Simulation summary

With HSE06, we obtain for IrVHf2O8 (Cmm2) (constrained to the Hf2NbIrO8 lattice) a calculated band gap of 1.24 eV.